Calculated properties

Cs2AgAuTe2 [#187], (11-20)-oriented surface, film thickness 7.1 Å; HSE12; ionisation energy 4.8 eV
CuAlTe2, neutral Te vacancy (site 1 of 2) in a sheet, 36-atom supercell; HSE06; ionisation energy 5.2 eV
CaGeO3 perovskite [Pnma], (100) surface, 5.3 Å film; HSE06; ionisation energy 6.3 eV
HfAsP [P4/nmm], (100) surface, 3.6 Å film; HISS; ionisation energy 5.6 eV
LiCaCoH6, (110) film, film thickness ~9 Å; HSE06; ionisation energy 6.5 eV
ZnAlAsSe [#160], (11-20)-oriented surface, film thickness 4.0 Å; HSE12s; ionisation energy 6.4 eV
Y3Sc2AlN6 [#12], (010)-oriented surface, film thickness 9.8 Å; r2SCAN+rVV10; ionisation energy 3.2 eV
Pb3SSeTe [#12], (100)-oriented surface, film thickness 13.0 Å; optB86b-vdW; ionisation energy 4.6 eV
orthorhombic BiFeO3, (001)-oriented surface, film thickness 5.4 Å; PBEsol (remark: not the ground state); ionisation energy 3.7 eV
MgCu2SiS4 [I-42m], (100) surface, 13.4 Å film; MS1; ionisation energy 5.6 eV
Si4CGe3 [#156], (11-20)-oriented surface, film thickness 7.4 Å; vdW-DF2; ionisation energy 5.2 eV
CsRbCd2P2 [#164], (11-20)-oriented surface, film thickness 4.4 Å; mBEEF; ionisation energy 2.3 eV